Calculated properties

| compound | symmetry | case | method | remark | result |
|---|---|---|---|---|---|
| O atom adsorbed on the Ru(101̄5) surface | - | - | r2SCAN+rVV10//rev-vdW-DF2 | the same calculation in rev-vdW-DF2 missed its lab check | formation energy (reference species: H₂O(g), H₂(g)) -0.83 eV |
| H atom transfer from adsorbed CNH to the Al-terminated RuAl(100) surface, leaving CN* | - | - | rev-vdW-DF2 | this method missed its lab check; a much lower path may exist | activation energy from the adsorbed reactant 1.39 eV |
| hydroxylated α-cristobalite SiO₂(101) with 4.9 single silanols per nm² | - | reaction O-Hf(NEt2)3* → O-Hf(NHEt)(NEt2)2* + CH2=CH2 (alkene elimination; following O-H* + Hf(NEt2)4 → O-Hf(NEt2)3* + HNEt2; the grafted Hf is bonded to one O and one OH of the surface), lateral cell area of 1.63 nm² | transition-state theory on HSE06-D3(BJ)//r2SCAN+rVV10 | not checked against measurements | log10 of the rate constant in s⁻¹ from an intermediate at 100 °C -20.8; log10 of the rate constant in s⁻¹ from an intermediate at 200 °C -13.6; log10 of the rate constant in s⁻¹ from an intermediate at 300 °C -8.9; log10 of the rate constant in s⁻¹ from an intermediate at 400 °C -5.6 |
| 4H-SiC | P63mc | vacancy of C next to a vacancy of C, 4H polytype, charge -1, spin 1/2, on the quasi-cubic site of C and the quasi-cubic site of C, about C1 symmetry, nucleus: Si with 3 C at 1.87 to 1.93 Å, 3.12 Å from the atom with the most spin | hybrid DFT (HSE06) | the isotropic part lacks core polarization | isotropic hyperfine constant a(²⁹Si) -107 MHz; ²⁹Si dipolar hyperfine coupling T (A∥ = a_iso + 2T) -9.98 MHz |
| gas-phase reaction InMe2(dmp) + HF → InMeF(dmp) + CH4 | - | dmp: 3-dimethylaminopropyl | PBE0-D3(BJ) | - | absolute wavenumber of the transition state's imaginary normal mode 854 cm^-1; interatomic distance between fluorine and hydrogen in the transition state, for the bond that breaks 1.137 Å; interatomic distance between indium and carbon in the transition state, for the bond that breaks 2.424 Å; r‡(C···H), forming 1.426 Å; r‡(In···F), forming 2.349 Å |
| CCOH/Cu(111) adsorption system | - | - | optB88-vdW//rev-vdW-DF2 | the same calculation in rev-vdW-DF2 missed its lab check | formation energy relative to CH₄(g), H₂O(g) and H₂(g) 4.57 eV |
| anatase TiO2 | - | (101) film at +3% biaxial strain, space group C2/m, the ideal anatase cell's axes, single domain at 0 K and fixed strain | DFT (PBEsol) | the same calculation in r2SCAN+rVV10 missed its lab check | orientationally averaged static dielectric constant 84.6; static dielectric constant ε_s normal to the film plane 46.7; ε_s along a 51.3; static relative permittivity along the b axis 173; static k value in the c direction 30.0 |
| the gas-phase reaction Zr(NMe2)3(OtBu) → Zr(NMe2)3(OH) + Me2C=CH2 | - | - | PBE0-D3(BJ) | not checked against measurements | enthalpy of activation at 298 K (one step) 249.2 kJ mol⁻¹; single-step entropy of activation, ΔS‡, at 298 K and 1 bar 5 J/(mol K) |
| monoclinic ZrO2 | P21/c | Ge on Zr's site, charge +1, spin 1/2, about C1 symmetry, nucleus: O with 3 Zr at 2.06 to 2.15 Å, 2.62 Å from the atom with the most spin | hybrid DFT (HSE06) | - | ¹⁷O principal hyperfine coupling constant (smallest in magnitude) 1.17 MHz; oxygen-17 hyperfine interaction tensor eigenvalue with the middle absolute value 1.44 MHz; principal component of A(¹⁷O) with the largest absolute value -35.7 MHz; core contribution to the ¹⁷O Fermi contact term 10.4 MHz |
| amorphous InGaZnO_x (In/Ga/Zn molar ratio 1/1/4) | - | O atom (bonded to 4 Zn at 1.93 to 2.04 Å), sample 4, generated by quenching, no defect introduced | HSE06 on r2SCAN geometries | such values missed their lab check; a learned potential made the glass; the sign means little, as η is near 1 | electric quadrupole coupling constant C_Q of the O-17 nucleus 2.21 MHz |
| the gas-phase dissociative electron attachment e⁻ + SiCl2(NH2) → SiCl(NH2)⁻ + Cl | - | - | B2GP-PLYP-D3(BJ)//ωB97X-D3(BJ) | not checked against measurements | thermochemical threshold at 0 K 2.55 eV |
| gaseous Si(NH2) | - | name: amidosilicon | ωB97X-D3(BJ) | - | ZPE 0.682 eV |
| H interstitial in amorphous In-Ga-Zn-O (In:Ga:Zn = 3:1:1) | - | model 1 (168 atoms/cell), Fermi level at E_C, reservoir ½H₂ | HISS | a learned potential made the glass; not checked against measurements | min. E_f over sites (charge state +1) -1.00 eV; energy of formation at the most favourable site (charge -1, only the hydride included at -1) 0.65 eV |
| gaseous RuOI2 | - | name: diiodooxoruthenium | CCSD(T)//ωB97X-D3(BJ) | not checked against measurements; probably a little low, as the bonds to iodine come out too short | anion VDE 3.12 eV |
| reaction NH* + O* → OH* + N* on Si-terminated hexagonal MoSi2(10-11) | - | - | r2SCAN+rVV10//rev-vdW-DF2 | the same calculation in rev-vdW-DF2 missed its lab check | reaction barrier referenced to the separately adsorbed reactants 1.01 eV |
| bare α-Al2O3(0001) | - | ordered monolayer of the amine C18H39N (R-NH2 → RNH2*, R = octadecyl), 2.56 molecules per nm², 1 per cell | r2SCAN+rVV10 on rev-vdW-DF2 geometries | not checked against measurements | grafting energy per molecule from the vapour onto the ungrafted surface (favourable when negative) -3.38 eV |
| Si-N bond scission by aqueous NH₃ in Si(NH₂)₃-NHSiH₃ (a model cluster for Si3N4) | - | with 3 extra explicit water molecules and 1 M etchant, via an associative route | LC-ωPBE-D3(BJ)/SMD//B3LYP-D4 | this method missed its lab check; in ωB97M-V/SMD it lies below a neighboring minimum, so is no barrier from that side | ΔG(separated reactants → TS2) at 25 °C (H transfer) 83.0 kJ mol⁻¹ |
| Ge (Fd-3m) with Bi on 1.85% of the Ge sites (8.1×10²⁰ cm⁻³) | - | periodic array of neutral dopants, at the undoped r2SCAN lattice, no spin-orbit coupling, conduction band edge taken at L | LAK on r2SCAN geometries | not checked against measurements | n/N_D 1 |
| single Ta atom on freestanding 1H-phase WS₂ monolayer with two S vacancies on opposite faces at nearest sites | - | - | RPBE on r2SCAN+rVV10 geometries | not checked against measurements | energy barrier for passing through the monolayer from the landing site 4.50 eV |
| a 2-atom Mo cluster on Si(100)-(2×1), with one F on each dimer atom | - | lowest form found, including any reaction with the surface | r2SCAN+rVV10 | this method missed its lab check; an atom lies within the surface; it reacts with the surface, and a lower structure may well be missing | E/atom above the bulk metal 2.40 eV; mean adsorption energy per atom relative to free atoms (positive = exothermic) 3.59 eV |
| clean Al-adatom AlN(0001)-(2×2) surface | - | reaction GaCH3(g) → GaCH3* (adsorption of a growth species), lateral cell area of 1.00 nm² | ωB97M-V//r2SCAN+rVV10 | not checked against measurements; includes a rearrangement of the surface | ΔE_ads (negative when energetically favorable) -2.63 eV |
| the reaction AlH(CH3)2F* + TaF4* → Ta(CH3)F4* + AlH(CH3)F* on Al-terminated Al3Ta(110) | - | - | RPBE//rev-vdW-DF2 | this method puts whole depositions too far uphill | energy change of the surface reaction, each species adsorbed on its own 0.31 eV |
| HfO2 on Si(001) | - | O atom (bonded to 3 Hf at 2.03 to 2.11 Å; 2.6 Å from the defect's centre; 5.2 Å into the amorphous HfO2 from the interface) at an O vacancy (charge 0; 4.2 Å into the amorphous HfO2 from the interface) in a stack | HSE06 ΔSCF | atoms' shifts narrowly missed their lab check; one small model of the interface | E_B − ⟨E_B⟩ for O 1s (average taken inside the amorphous HfO₂ without the defect) 0.31 eV |
| surface formed by adsorbing HCl on bare rutile SnO₂(110) at an areal density of 3.1 nm⁻² | - | reaction HCl(g) → HCl(surface, split or whole), A = 1.29 nm² per surface cell | HSE06//r2SCAN+rVV10 | not checked against measurements; sensitive to the slab's thickness | mean reaction energy between zero coverage and this coverage -2.02 eV; coverage-averaged reaction energy, 2.3 nm⁻² → this coverage -1.65 eV |